DFT results

Within r²SCAN, an O atom (bonded to 3 In; 3.97 Å from the defect) at an O vacancy holding two H (charge 0; as two H on metals; the missing O was bonded to 2 In, 1 Ga and 1 Zn; nearest metals Zn at 2.0 Å, Ga at 2.4 Å, In at 2.5 Å, In at 2.5 Å and Ga at 3.3 Å) in InGaZnO$_4$ in a low-density amorphous state at 4.75 g/cm³ (remark: not checked against measurements; a learned potential made the glass; with the core hole its sign may differ) is found to have an initial-state O 1s binding-energy shift (relative to its element's mean in the defect-free film) of -0.25 eV and an initial-state O 1s binding-energy shift (relative to the same atom without the defect) of 0.06 eV.